aqueous-phase Si-O bond scission by H3PO4 in the SiGe oxide model cluster SiF3-OGe(OH)3, associative pathway, 3 additional explicit waters, etchant concentration 1 mol/L
functional: ωB97M-V/SMD//B3LYP-D4
remark: this method missed its lab check
log10 k (Eyring, per bond, k in s⁻¹, 25 °C, 1 M etchant): 5.8

MoOBr4* → MoOBr3* + Br* on the Si-terminated Mo5Si3(110) surface
functional: rev-vdW-DF2
remark: this method puts whole depositions too far uphill
reaction energy for separately adsorbed reactants and products: -1.24 eV

theta-Al2O3 [C2/m], Hf on Al's site next to a vacancy of Al, charge +1, spin 3/2, on the Al site with 4 O at a mean 1.77 Å and the Al site with 4 O at a mean 1.77 Å, about Cs symmetry, nucleus: Hf with 6 O at 1.98 to 2.16 Å, part of the defect, 3.41 Å from the atom with the most spin
functional: HSE
remark: the ground state is unsure; the isotropic part lacks core polarization
¹⁷⁷Hf principal hyperfine coupling constant (smallest in magnitude): -4.08 MHz
intermediate-magnitude principal value of the ¹⁷⁷Hf hyperfine tensor: -5.91 MHz
largest-magnitude principal value of the ¹⁷⁷Hf hyperfine tensor: -6.38 MHz

third intermediate in the aqueous cleavage of the Si-As bond of SiH2(OH)-AsH2 (a cluster model of arsenic-doped silicon) by HF with H3O⁺, 3 further explicit waters, etchant at 1 mol/L, its parts already together, associative path; at this point: adduct
functional: ωB97M-V/SMD//B3LYP-D4
Si-As WBO (bond to leaving group): 0.68
intrinsic atomic orbital partial charge on the central silicon atom: 1.17 e
IAO-derived partial atomic charge on the As being displaced: 0.40 e
Wiberg bond index of the newly formed Si–F bond: 0.45

Si(100)-(2×1), with one H on each dimer atom, etch step Cl2(g) → Cl (held as an anion, near the surface but with no covalent bond to it) + Cl (on its neighbour Si), with the surface's Si-Si parted (the first reaction of Cl2 near the Si-Si back bond of (*Si)2(*SiH)SiCl), 1.18 nm² cell
functional: rev-vdW-DF2//r²SCAN+rVV10
remark: not checked against measurements; a structure isn't fully relaxed
adsorption energy of the unreacted molecule (negative = exothermic): -0.28 eV
ΔE from the separated reactants to the product: -0.53 eV

interstitial O near the interface of amorphous Al2O3 on amorphous InGaZn4O7, 0.7 Å into the amorphous Al2O3 from interface 1, bonded to 1 Al + 3 Zn at charge +1, bonded to 1 Al + 1 Ga + 1 Zn at charge -2
functional: r²SCAN
remark: one site in one model; a metastable level in HSE06; the glass itself may hold the carrier; the defect moves or rebonds away from this site; not converged with the cell's size; the same calculation in HSE06 missed its lab check
Fermi level above the amorphous InGaZn4O7 VBM at which charge states 0 and -1 have equal formation energy: 0.10 eV

diamond(100)-(2×1), with one H on each dimer atom, after replacing 15.8 H per nm² by Br, removal of one surface atom as CBr2(g), 1.01 nm² cell
functional: r²SCAN+rVV10
remark: not checked against measurements; a rebuilt layer, which a real surface needn't reach; an upper bound; its electronic state is in doubt
minimum removal energy over the sites sampled, any ligands coming from the surface: 5.33 eV

w-AlN, Ca incorporated on the Al sublattice paired with Zn incorporated on the Al sublattice, charge -1, spin 1/2, about Cs symmetry, nucleus: N with 3 Al at 1.84 to 1.86 Å and 1 Zn at 1.99 Å, 3.08 Å from the atom with the most spin, mean of 2 alike
functional: HSE
¹⁴N Fermi contact hyperfine constant: 1.69 MHz
nitrogen-14 anisotropic hyperfine parameter (A∥ − a)/2: 1.54 MHz
¹⁴N nuclear quadrupole coupling constant: 0.58 MHz
asymmetry parameter η: 0.34
spin density integrated over the atom's Voronoi cell: 0.026 electrons
PAW-sphere s spin population of the atom: 0.001 electrons

CO2 adsorbed on bare wurtzite ZnO(10-10), coverage 0.75 per nm², intact
functional: r²SCAN+rVV10
substrate deformation energy E_def,sub: 1.58 eV
adsorbate strain energy (distortion/interaction analysis): 2.50 eV
ΔE_int of the deformed adsorbate and slab: -5.36 eV
nonlocal correlation contribution to the adsorption energy (dispersion): -0.20 eV
change in zero-point energy upon adsorption: 0.06 eV
highest harmonic wavenumber of the adsorbate: 1636 cm^-1

tungsten diffusion along the Σ11 (113)[1-10] symmetric tilt grain boundary in face-centered cubic iridium
functional: r²SCAN
remark: this method missed its lab check
W_Ir–V_Ir pair migration barrier along [1-10]: 1.45 eV
W_Ir–V_Ir pair migration barrier along [33-2]: 2.86 eV

zircon-type HfSiO4, F incorporated on the O sublattice paired with a Si-on-Hf antisite, charge +2, spin 1/2, about C1 symmetry, nucleus: O with 1 Si at 1.67 Å and 1 Hf at 2.15 Å, with the most spin
functional: r²SCAN on HSE06 geometries
remark: in a test radical the isotropic part was over 25% off the all-electron value
a_iso(¹⁷O): -78.7 MHz
axial component of the ¹⁷O hyperfine tensor, (A∥ − A_iso)/2: -97.9 MHz

monoclinic HfO2 [P21/c], C on O's site next to Si on Hf's site, charge -1, spin 1/2, on the O site with 4 Hf at a mean 2.20 Å, about C1 symmetry, nucleus: O with 3 Hf at 2.03 to 2.14 Å, 3.06 Å from the atom with the most spin
functional: DD-PBE0 on HSE06 geometries
remark: this charge is never the stable one
a_iso(¹⁷O): -8.31 MHz
axial component of the ¹⁷O hyperfine tensor, (A∥ − A_iso)/2: -3.73 MHz
nuclear quadrupole coupling constant of ¹⁷O: -0.81 MHz
spin density integrated over the atom's Voronoi cell: 0.028 electrons

4H-SiC, Mg incorporated on the Si sublattice paired with Sc incorporated on the Si sublattice, 4H polytype, charge -1, spin 1, on the hexagonal site of Si and the quasi-cubic site of Si, about C1 symmetry, nucleus: C with 3 Si at 1.85 to 1.86 Å and 1 Mg at 2.14 Å, 3.3 Å from the atom with the most spin
functional: r²SCAN on HSE06 geometries
remark: the ground state is unsure; in a test radical the isotropic part was over 25% off the all-electron value
isotropic ¹³C hyperfine coupling constant: 36.4 MHz
¹³C anisotropic hyperfine parameter b (A∥ = a + 2b): 23.3 MHz

zinc blende InP [No. 216], Au incorporated on the In sublattice, charge -2, atom: In with 4 P at 2.52 to 2.58 Å, 4.1 Å from the defect
functional: r²SCAN ΔSCF
remark: such values missed their lab check, which had only other elements; one k-point can split like atoms by about 0.3 eV
binding-energy shift of the In 3d photoemission peak from its position in the defect-free material: -0.61 eV
In 3d initial-state CLS vs. defect-free bulk: -0.58 eV
final-state term of the In 3d CLS (referenced to the defect-free bulk): -0.03 eV

bare θ-TaN(0001), ending in Ta, ordered monolayer of the amine C6H7N (R-NH2 → RNH2*, R = phenyl), 3.84 molecules per nm², 2 per cell
functional: rev-vdW-DF2
remark: not checked against measurements; the uncoated surface has a lower, rebuilt form; a ring has leant over, and binds through its carbons
average reaction energy per adsorbate (uncoated surface and gas as reference, negative = favourable): -2.34 eV
areal reaction energy ΔE/A (uncoated surface and gas as reference, ΔE < 0 favorable): -9.0 eV/nm²

β-PbF2(111) slab, reaction Pb* + 2 F* + 2 HBr(g) → Pb vacancy + PbBr2(g) + 2 HF(g) at a top Pb atom (originally bonded to 7 F), surface area of 1.35 nm² per cell
functional: r²SCAN+rVV10
remark: this method missed its lab check on which materials etch; may include a rearrangement of the surface; the vacancy's form may be peculiar to r2SCAN+rVV10
overall reaction energy, normalized per atom removed: 1.62 eV